1. P2TeO6F2 [P-3]: HSE theoretical least direct gap 5.07 eV, theoretical band gap with spin-orbit coupling 4.67 eV, theoretical least direct gap with spin-orbit coupling 4.67 eV
2. Hg2SiF6 [No. 2]: r²SCAN+rVV10 theoretical least direct gap 3.34 eV, theoretical band gap with spin-orbit coupling 3.32 eV
3. Sb2O2S [No. 11]: HSE theoretical least direct gap 3.03 eV, theoretical band gap with spin-orbit coupling 2.95 eV, theoretical least direct gap with spin-orbit coupling 3.01 eV
4. C4H4BrKN2O3 [No. 14]: HSE theoretical least direct gap 4.50 eV, theoretical band gap with spin-orbit coupling 4.40 eV